Compound, Theory, Average volume per atom [Å^3/atom]
CsCl-type InPd, revPBE, 18.5